PBEsol run on AlVN2H (P-6m2), (0001) in-plane biaxial strain of -1% finished: calculated band gap = 0.00 eV